Crystal	System	Method	Remark	Thermodynamically stable charge state at E_F = E_VBM of orthorhombic HfO2 [e]	Equilibrium defect charge state for E_F at the orthorhombic HfO2 CBM [e]
interstitial O near the interface of orthorhombic HfO2(100) on amorphous SiO2	0.1 Å into the orthorhombic HfO2 from interface 1, bonded to 4 Hf at charge +1, bonded to 3 Hf at charge -2	TASK	one site in one model; shallow levels aren't counted; the defect moves or rebonds away from this site; its depth differs with its charge	1	-2